Simulation summary

Compound, Symmetry, Method, Remark, Bulk modulus [GPa], experiment
Li3Ba3SbBi2, P-62m, r²SCAN, -, 29, -
Ba3Cu2O6, I4/mmm, MACE-MPA-0 (machine-learned potential), -, 86, -
Fe5Pd, P2/m, GGA-PBEsol, -, 200, -
SrTiO3, R3m, rigid-ion Morse (force field), doubtful, 169, "SrTiO3 (Pm-3m): bulk modulus 176 GPa (298 K, isothermal)"